Calculated properties

| Compound | Space group | System | Method | Remark | Result |
|---|---|---|---|---|---|
| potassium scandium telluride KScTe2 | R-3m, rhombohedral | - | r2SCAN+rVV10 | - | modulus of elasticity in shear 22 GPa; elastic modulus 55 GPa |
| copper cadmium gallium selenide CuCd2GaSe4 | I-42m, tetragonal | start: HSE06 | GW (G0W0 from HSE06) | - | computed band-gap energy 1.29 eV |
| CuGeAsS | Pmn21, orthorhombic | - | r²SCAN | - | modulus of elasticity in shear 40 GPa; elastic modulus 102 GPa |
| intermetallic MgAuZn2 | I4/mmm, tetragonal | (112) surface plane | r²SCAN | on (112), C next to Mg, H to Zn | DFT-r2SCAN energy of side-by-side CH4 dissociation products 1.11 eV |
| FeSi-type OsSi | P213, cubic | (201) surface plane | r²SCAN | - | surface formation energy 2.42 J/m2 |
| EuRh2B2N | I4/mmm, tetragonal | - | r²SCAN | - | B0 199 GPa |
| chromium boride Cr2B3 | Cmcm, orthorhombic | (151) surface plane | r²SCAN | - | vacuum work function 4.62 eV |
| orthorhombic SrHfO3 | Pnma, orthorhombic | (001) surface plane | r2SCAN+rVV10 | - | surface formation energy 1.63 J/m2 |
| ordered Mg0.8Cd0.2Te | P3m1, trigonal | - | DD-r2SCANH with spin-orbit coupling | - | minimum direct energy gap less the fundamental gap with the dielectric-dependent hybrid DD-r²SCANH 0.00 eV |
| calcite-type AlBO3 | R-3c, rhombohedral | - | an optimally tuned hybrid | - | computed band-gap energy 9.75 eV |
| Sr2Cu2CoO2S2 | I4/mmm, tetragonal | - | HSE06 | - | computed direct band gap 2.73 eV |
| Cu2CdSiTeS3 | Cm, monoclinic | - | DD-r2SCANH with spin-orbit coupling | - | computed band-gap energy 1.86 eV |
| ZnTc2O8 | P-3m1 | (0001) surface | band alignment in G0W0 (on r2SCAN's bands) | - | G0W0 ionization potential 10.24 eV; depth of the G0W0 conduction band minimum below the vacuum level at the most stable surface 4.44 eV |
| ScTiN2 | R-3m | - | r²SCAN | - | B0 252 GPa |
| ordered GaTe0.5Se0.5 | P-6m2, hexagonal | - | r2SCAN+rVV10 | - | B0 29 GPa |
| La2SbI2 | P-3m1, trigonal | - | r2SCAN+rVV10 | - | magnetic moment per atom 0.00 μ_B/atom |